Calculated properties

According to HSE06 on r²SCAN geometries, an O atom (bonded to 1 In and 2 Ga; 2.84 Å from the defect) at interstitial H (charge -1; as H on metal; nearest metals Ga at 1.6 Å, In at 2.0 Å, In at 3.3 Å, Ga at 3.4 Å and Ga at 3.5 Å) in indium gallium oxide (amorphous, 1 In per 5 Ga) (remark: such values missed their lab check; a learned potential made the glass; usually not the lowest form at this charge) has a quadrupole coupling C_Q of ¹⁷O of 5.43 MHz. According to rev-vdW-DF2//r²SCAN+rVV10, the etch step (*C)3CH + OH(g) → (*C)3C• + H2O(g) (OH• taking H) on diamond(111), with one H on each top C atom (0.88 nm² cell) (remark: r2SCAN+rVV10 missed its lab check on barriers; no saddle was found; semilocal DFT tends to lower or remove radicals' barriers) has an overall barrier (largest rise from any state to a later one, desorption included) of 0.32 eV. At the PBEsol on HSE06 geometries level, the complex formed by selenium at a substitutional site and antimony at a substitutional site in diamond cubic Si (defect charge 0, electron spin 1/2, point symmetry close to C_3v) (remark: probably depends on the cell's size) shows a net spin on all the Sb atoms of 0.01 electrons, a net spin on all the Se atoms of 0.03 electrons and a net spin on all the Si atoms of 0.96 electrons. According to transition-state theory on PBEsol, the Fe monomer at an A step (square microfacet) on Pt(111) (remark: the same calculation in r2SCAN+rVV10 missed its lab check on barriers) has a rate per path of hopping along the step's foot (25 °C) of 0.018 s⁻¹, a rate per path of hopping along the step's foot (100 °C) of 15 s⁻¹, a rate per path of hopping along the step's foot (250 °C) of 33000 s⁻¹ and a rate per path of hopping along the step's foot (400 °C) of 2.3e+06 s⁻¹. At the r²SCAN+rVV10//rev-vdW-DF2 level, SiHI2 adsorbed on Ru/Si-terminated CsCl-type RuSi(110) precovered with 12.3 F per nm² (0.97 nm² cell) (remark: the same calculation in rev-vdW-DF2 missed its lab check on clean surfaces; the surface itself rearranges; the layer rearranges into a lower form than its reference; the layer has a lower arrangement that the search missed; may include a further rebuilding of the surface) shows a formation energy (against HI(g), SiH4(g) and H2(g)) of -3.11 eV. According to ωB97X-D3(BJ), gaseous Pt(SiF2CH3)(CH3)2Cp has a dipole moment of 3.46 D. At the DFT (r2SCAN) level, a Zn atom (bonded to 4 O; 2.89 Å from the defect) at interstitial H (charge +1; as a hydroxyl; nearest metals In at 2.6 Å, In at 2.6 Å, In at 2.7 Å, Zn at 2.8 Å and Zn at 2.9 Å) in indium zinc oxide (amorphous, 2 In per 1 Zn) (remark: not checked against measurements; a learned potential made the glass; without the cell's charged background, about 0.2 eV higher per unit of positive charge; with the core hole its sign may differ) shows an initial-state Zn 1s binding-energy shift (relative to its element's mean in the defect-free film) of 0.47 eV and an initial-state Zn 1s binding-energy shift (relative to the same atom without the defect) of 0.19 eV. According to DFT (r2SCAN), a Zn atom (bonded to 5 O; 3.97 Å from the defect) at an O vacancy holding two H (charge +2; as one H on metal and a hydroxyl; the missing O was bonded to 1 Ga and 3 Zn; nearest metals Ga at 1.7 Å, Zn at 2.1 Å, Zn at 2.3 Å, Zn at 2.9 Å and Ga at 3.4 Å) in amorphous Ga-Zn oxide (Ga:Zn = 1:2) (remark: such values missed their lab check; a learned potential made the glass) has a quadrupole coupling C_Q of ⁶⁷Zn of -16.9 MHz and a field-gradient asymmetry η of 0.70. According to r²SCAN+rVV10//rev-vdW-DF2, AlH(CH₃) on Al-terminated Al₃Ta(110) with a preadsorbed CH₃O density of 8.6 × 10¹⁴ cm⁻² (in-plane cell area 1.4 nm²) (remark: the same calculation in rev-vdW-DF2 missed its lab check on clean surfaces; the surface itself rearranges; the layer rearranges into a lower form than its reference; an adsorbed state may be short-lived; the layer has a lower arrangement that the search missed) has a formation energy (against Al(s) and CH4(g)) of 0.48 eV and a change in adsorption energy from the clean surface (positive if weaker) of 0.48 eV. At the r²SCAN ΔSCF on r²SCAN+rVV10 geometries level, a C atom (bonded to 3 F and C; one of 2 alike) of intact adsorbed hexafluoroacetylacetone (enol) on bare Pd(111) (coverage 0.95 per nm²) (remark: not checked against measurements) shows a core-level C 1s binding-energy shift (relative to C bonded to 3 F and C in gaseous Hhfac, a mean over 2 such atoms, after adding the adsorbate-free surface's work function) of -2.49 eV, an initial-state part of the C 1s shift (relative to C bonded to 3 F and C in gaseous Hhfac, a mean over 2 such atoms, after adding the adsorbate-free surface's work function) of -0.17 eV and a final-state (screening) part of the C 1s shift (relative to C bonded to 3 F and C in gaseous Hhfac, a mean over 2 such atoms, after adding the adsorbate-free surface's work function) of -2.32 eV. According to DFT (PBEsol), Mn substituting for Al at the coincidence interface of NiAl(110) with N-terminated wurtzite AlN(000-1) (one solute atom per 0.93 nm², matched at 8:11 surface cells, rotated by 12.4°, AlN strained by 3.7% and -2.7%) (remark: the same calculation in r2SCAN missed its lab check; an idealized interface, with no sites tried inside the AlN; the conductor would break within itself first) has a Rice-Wang change in the work of separation per solute atom (negative if embrittling) (solute on the NiAl fracture surface) of 0.08 eV. At the r²SCAN on HSE06 geometries level, the complex formed by a nitrogen vacancy defect and a substitutional calcium impurity at the gallium site in hexagonal GaN (charge +1, spin 1/2, about Cs symmetry, nucleus: Ga with 4 N at 1.93 to 2.03 Å, 6.27 Å from the atom with the most spin) shows a quadrupole coupling eQVzz/h of ⁶⁹Ga of 19.8 MHz and a net spin on the atom (in its Voronoi cell) of 0.003 electrons. According to RPBE//rev-vdW-DF2, the reaction Ir(cyclo[CCH2CH2CHCHCH2CH2CH])(Cp)* → Ir(Cp)* + cyclo[CCH2CH2CHCHCH2CH2CH]* on Ir(100) (remark: an adsorbate's ring lies on the surface, and has nearly left its metal; the saddle is mainly another motion than the bond's breaking; further bonds break past the saddle) has an activation barrier from the adsorbed reactant of 0.92 eV. According to DFT (r2SCAN), the complex formed by a substitutional scandium impurity at the silicon site and a substitutional scandium impurity at the silicon site in 4H-SiC (Si_k–Si_k site pair, M(q = 0) = 0 μ_B, M(q = -1) = 1 μ_B, with the q = -1 state metastable) (remark: the spin is unsure; may be a broken-symmetry spin state; such values missed their lab check) has a relaxation energy (charge 0, from the geometry of charge -1) of 0.16 eV, a Huang Rhys factor (charge 0, from the geometry of charge -1) of 2.8, an effective phonon energy (charge 0, along the 0/-1 configuration coordinate) of 34 meV, a relaxation energy (charge -1, from the geometry of charge 0) of 0.27 eV, a Huang Rhys factor (charge -1, from the geometry of charge 0) of 5.1 and an effective phonon energy (charge -1, along the 0/-1 configuration coordinate) of 42 meV. At the r²SCAN on r²SCAN+rVV10 geometries level, a C atom (in C12H29N3Ta; bonded to N and 3 C) of the adsorbed product of the step O-H* + Ta(NtBu)(NEt2)3 → O-Ta(NtBu)(NEt2)2* + HNEt2 on hydroxylated monoclinic HfO₂(001) surface (7.6 bridging OH/nm²) (areal coverage of 0.95 per square nanometer) (remark: the product may have lower forms) shows a Bader charge of C (ground state) of 0.49 e, a Bader charge of C (with the core hole, counting its charge) of -0.65 e and an adsorbate's gain of Bader electrons with the core hole (which overstates the charge transfer) of 0.15. According to r²SCAN+rVV10, the band of the symmetric Al-O stretch of OH bonded to two Al and Hf (mixed with the symmetric Hf-O stretch of OH bonded to Hf; one mode per cell) at the reacting site before the step O-H* + O-Hf(OH)3* → (O)2Hf(OH)2* + H2O (earlier: HfCl4 binds at O-H and loses Cl as HCl, then H2O replaces the grafted group's Cl with OH, releasing HCl (three times)) on hydroxylated α-Al2O3(0001), with 15.3 bridging OH per nm² (1.4 nm² cell) has a mean length of the stretching bonds of 1.880 Å and a Cartesian force constant between the bond's two atoms (along the bond) of 6.2 eV/Å². According to RPBE ΔSCF on r²SCAN+rVV10 geometries, a C atom (bonded to 2 H, N and C; one of 2 alike) of intact adsorbed trimethyl(pyrrolidino)silane on clean Cu(111) surface (areal coverage of 0.67 per square nanometer) (remark: its lab check passed, but had no case like this) has a core-level C 1s binding energy (from the Fermi level, calibrated to one measured line) of 285.42 eV. At the r²SCAN with HSE06 band edges level, a substitutional iridium impurity at the boron site in zinc-blende BP (remark: unreliable, as a larger cell changes the relaxation energy greatly) shows a relaxation energy (electron capture at charge +1) of 0.29 eV and a mean phonon energy (electron capture at charge +1) of 45 meV. According to ωB97M-V//ωB97X-D3(BJ), gaseous SbH(NEt2) (name: (diethylamido)hydridoantimony) (remark: not checked against measurements) has an adiabatic electron affinity of 1.13 eV. According to harmonic transition-state theory on rev-vdW-DF2, the reaction Mo((CH3)3CN)2(N(CH3)2)2* → Mo((CH3)3CN)(N(CH3)2)2* + (CH3)3CN* on Si-terminated tetragonal MoSi2(112) precovered with 2.4 N(CH3)2 per nm² (in-plane cell area 1.65 nm²) (remark: this method missed its lab check on clean surfaces' barriers; the surface itself rearranges; the layer rearranges into a higher form than its reference, and a lower one may exist; may be too fast, as any rise to the separated fragments isn't counted) has a log10 of the forward rate constant in s⁻¹ (200 °C) of -10.1, a log10 of the forward rate constant in s⁻¹ (300 °C) of -6.2, a log10 of the forward rate constant in s⁻¹ (400 °C) of -3.5 and a log10 of the reaction probability per collision from the gas (300 °C, if the layer doesn't block it) of -11.9. According to TASK, an interstitial H atom near the interface of Al₂O₃ with Al₀.₂₅Ga₀.₇₅N(0001) (depth 4.6 Å in amorphous Al₂O₃ from interface 2 (N-polar (0001̄) Al₀.₂₅Ga₀.₇₅N/a-Al₂O₃), q = +1: bonded to 1 O, q = -1: bonded to 1 Al) (remark: one site in one model; one charge is only metastable; its depth differs with its charge; the same calculation in HSE06 missed its lab check) has a transition level above valence band of Al0.25Ga0.75N (+1/0) of 4.47 eV. At the rev-vdW-DF2 level, the reaction CpH* → (Cp)* + H* on Rh(100) (remark: not checked against measurements) shows a reaction energy (each species adsorbed separately) of -0.73 eV. According to DD-PBE0 on HSE06 geometries, the complex formed by a substitutional lithium impurity at the zinc site and a substitutional hafnium impurity at the indium site in InGaZnO₄ (P2/m) (Ga and Zn ordered in rows, charge +1, spin 1/2, on the In site with 6 O at a mean 2.19 Å, about C1 symmetry, nucleus: Hf with 7 O at 2.05 to 2.36 Å, part of the defect, 4.34 Å from the atom with the most spin) has a net spin on the atom (in its Voronoi cell) of 0.000 electrons. According to DD-PBE0 on HSE06 geometries, a substitutional nickel impurity at the titanium site in rutile (TiO₂) (charge +1, spin 1/2, about C1 symmetry, nucleus: Ti with 6 O at 1.82 to 2.24 Å, 2.24 Å from the atom with the most spin) (remark: not checked against measurements; this charge is never the stable one; the ground state is unsure) has a quadrupole coupling eQVzz/h of ⁴⁷Ti of 21.4 MHz. At the DFT (r2SCAN) level, N solute at the CSL-matched Cu(111)‖Ti(0001) interface (lowest-energy interstitial site, 1 solute atom per 0.66 nm², 4:3 surface-cell match, 30° rotation, Ti strains of -0.6% and -0.6%) (remark: not checked against measurements; an idealized interface, with no sites tried inside the Ti; a lower, rearranged form isn't counted) shows a segregation energy from an interstitial site in bulk Cu (negative if bound) of -3.96 eV. At the harmonic transition-state theory on RPBE//rev-vdW-DF2 level, the reaction Co(tmeda)Cl2* + H* → Co(tmeda)Cl* + HCl* on Co/Si-terminated CoSi2(110) (tmeda: tetramethylethylenediamine) (remark: the path's real top is probably higher; probably too high; only an estimate, as no saddle converged) shows a log10 of the forward rate constant in s⁻¹ (200 °C, per site at unit coverages) of 12.2, a log10 of the forward rate constant in s⁻¹ (300 °C, per site at unit coverages) of 12.9, a log10 of the forward rate constant in s⁻¹ (400 °C, per site at unit coverages) of 13.1 and a log10 of the backward rate constant in s⁻¹ (300 °C, per site at unit coverages) of 12.2. At the PBE0-D3(BJ)//ωB97X-D3(BJ) level, gaseous Co(acac)(CO)⁺ (quartet, cation of: (acetylacetonato)(carbonyl)cobalt) shows an electronic energy of the doublet relative to the quartet of 0.39 eV. At the r²SCAN ΔSCF level, a Ga atom (neighbours O at 1.83, 1.86 and 1.91 Å; H at 1.53 Å; nearest metal In at 3.01 Å; 1.53 Å from the defect) at an O vacancy holding two H (charge 0; as two H on metals; the missing O was bonded to 2 In and 2 Ga; nearest metals In at 1.9 Å, Ga at 2.1 Å, In at 2.1 Å, Ga at 2.9 Å and Ga at 3.4 Å) in indium gallium oxide (amorphous, 2 In per 1 Ga) (remark: not checked against measurements; a learned potential made the glass; includes a lasting rearrangement of the glass) shows a core-level Ga 2p binding-energy shift (relative to its element's mean in the defect-free film) of -0.38 eV. At the PBEsol ΔSCF on r²SCAN+rVV10 geometries level, an O atom (bonded to C and Si of the surface) of reacted atomic O (turned into CH3O (with CH3 from the slab, on Si)) on a-SiO₂ capped with 2.1 trimethylsiloxy and 2.1 OH groups per nm² (areal coverage of 0.69 per square nanometer) (remark: not checked against measurements; one small patch, and a learned potential made the glass; the surface is metastable, as it has a lower form; other products may be lower) shows a core-level O 1s binding-energy shift (relative to O bonded to 2 H in gaseous H2O) of -2.88 eV. According to DFT (r2SCAN), an interstitial argon atom in c-BN has a Bader charge of the Ar atom (defect charge +2) of 0.36 e, a Bader charge of the Ar atom (defect charge +1) of 0.02 e, a Bader charge of the Ar atom (defect charge 0) of -0.23 e and a Bader charge of the Ar atom (defect charge -2) of -0.27 e. At the optB86b-vdW on r²SCAN geometries level, vacancy-mediated chromium diffusion in NiAl (Pm3̄m) (Al sublattice, paired with V_Al, rich limits at the elemental references or the onset of spontaneous vacancy formation, other compounds not considered) (remark: the same calculation in r2SCAN missed its lab check; diffusion in real samples may be far faster) shows an activation energy of diffusion with equilibrium vacancies (Ni-rich) of 2.96 eV and an activation energy of diffusion with equilibrium vacancies (Al-rich) of 4.03 eV. According to DFT (r2SCAN), Zr diffusion in Ru (bulk) (remark: this method missed its lab check) has a migration barrier of the pair of substitutional Zr and a vacancy on Ru sites of 2.35 eV.